Calculated properties

MgCu2P2O8 (C2) by PBEsol → calculated widest band gap in the vicinity of the Fermi level 2.479 eV, calculated energy gap between occupied and unoccupied states 0.306 eV
NaCl-type KBr, neutral Xe in an interstitial position, 54-atom supercell by PBEsol → calculated widest band gap in the vicinity of the Fermi level 3.425 eV, calculated energy gap between occupied and unoccupied states 3.425 eV; vs experimental value: undoped KBr (NaCl structure, Fm-3m): band gap 7.5 eV (approximate value)
orthorhombic SiS2 (Ibam) by HSE06+D3(BJ) → calculated widest band gap in the vicinity of the Fermi level 3.866 eV, calculated energy gap between occupied and unoccupied states 3.866 eV
Zn$_{3}$Cd$_{2}$S$_{3}$Se$_{2}$ (Cm), neutral S vacancy (next to 4 Zn), 30-atom supercell by DD-RSH-CAM → calculated widest band gap in the vicinity of the Fermi level 2.006 eV, calculated energy gap between occupied and unoccupied states 2.006 eV
Ca$_{3}$Sr$_{5}$Si$_{4}$ (Pm) by HSE06 → calculated widest band gap in the vicinity of the Fermi level 0.838 eV, calculated energy gap between occupied and unoccupied states 0.838 eV
Cd$_{4}$BeTe$_{5}$ (I-4), Se dopant on a Te site (next to 4 Cd), on 1 of 20 sublattice sites by DD-r²SCANH → calculated widest band gap in the vicinity of the Fermi level 2.244 eV, calculated energy gap between occupied and unoccupied states 2.244 eV
Zn$_{4}$Mg$_{3}$Se$_{7}$ (R3m), S dopant on a Se site (site 7 of 7), on 1 of 21 sublattice sites by r2SCAN → calculated widest band gap in the vicinity of the Fermi level 2.105 eV, calculated energy gap between occupied and unoccupied states 2.105 eV
CaWO4 (I41/a) by WC → calculated widest band gap in the vicinity of the Fermi level 4.268 eV, calculated energy gap between occupied and unoccupied states 4.268 eV